First-principles data

* Ga₂Se₃ in C2/m, monoclinic, 2D sheet, 2L: HISS electron affinity (EA) 3.62 eV
* PdSiZr (101̄0) in P6̄2m, hexagonal, 22.8 Å slab: hybrid DFT (HSE06) computed energy gap 0.00 eV
* Al₆BaRh in P4/mmm, tetragonal, neutral Rh monovacancy (V_Rh), 32-atom supercell: DFT (r2SCAN) average displacement of first-nearest-neighbor atoms away from the defect site 0.077 Å, largest displacement of a host atom 0.078 Å
* Ag₂Al₆Ga (100) in C2/m, monoclinic, 4.2 Å slab: hybrid DFT (HSE06) (remark: doubtful: it includes the strain energy of another functional's geometry) specific surface energy 1.04 J/m²
* Ga₃RhSi₂Y₃ in P31m, trigonal, neutral Ga antisite on the Y site (Ga_Y), 27-atom supercell: vdW-DF3-opt1 D(E) averaged from about 0.4 eV below to about 0.4 eV above E_F 0.353 states/eV per atom
* GaHf₂In₄ in P4/mbm, tetragonal: PET-OMAD-S (machine-learned potential) elastic stiffness constant C44 52.35 GPa, Poisson's ratio from the Hill-averaged bulk and shear moduli 0.250, longitudinal acoustic velocity (polycrystalline average) 3.882 km/s, transverse sound velocity v_t of the polycrystalline aggregate 2.240 km/s, Debye temperature from elastic constants 265.2 K
* Ca2Ir2GaAl in C2/c, (001) surface, 6.2 Å film: BLYP (remark: doubtful: it includes the strain energy of another functional's geometry) specific surface energy 0.92 J/m²
* PoSe₃ (001) in Im3̄m, cubic, 17.6 Å slab: hybrid DFT (HSE06) (remark: doubtful: it includes the strain energy of another functional's geometry) specific surface energy 0.13 J/m²
* AuCu₂GeTe₄ in I4̄2m, tetragonal, Te-site S (S_Te), 1-in-16 replacement: PET-OMAD-S (machine-learned potential) substitutional energy -0.33 eV
* ordered La₂Rh₂In₀.₅Ga₀.₅ in C2/m, monoclinic: SevenNet-l3i5 (machine-learned potential) mean atomic volume 23.1 Å3/atom
* PtS₆Sn₂ in C2/m, monoclinic, 2D sheet, 2L: HSE06+D3 energy of cleavage 0.25 J/m²
* HgPb₃Sn₂Te₆ in Pm, monoclinic, Te-site Sb (Sb_Te) (next to 5 Pb and 1 Sn), 1-in-12 replacement: BLYP (remark: doubtful: the cells may differ in a second way, such as a distortion that only some of them made, so their differences needn't come from the stated change) D(E) averaged from about 0.4 eV below to about 0.4 eV above E_F 0.349 states/eV per atom
* Cl₃CsSr (100) in P4/mbm, tetragonal, 7.8 Å slab: BLYP specific surface energy 0.22 J/m²
* Ge₂HfNi₃ in P6₃/mmc, hexagonal, neutral Hf monovacancy (V_Hf), 36-atom supercell: hybrid DFT (HSE06) D(E) averaged from about 0.4 eV below to about 0.4 eV above E_F 0.434 states/eV per atom
* Pt₄RhTa₅ (101) in P4/mmm, tetragonal, 11.1 Å slab: AM05 (remark: doubtful: it includes the strain energy of another functional's geometry) specific surface energy 3.20 J/m²
* FrInO₂ in I4̄2d, tetragonal: hybrid DFT (HSE06) computed energy gap 3.14 eV